Computed values

Q: What does PBEsol, harmonic give for Ru2SiZn (Fm-3m, no. 225) (element: Zn)?
A: The PBEsol rms displacement of Zn along one axis at 298 K is 0.065 Å.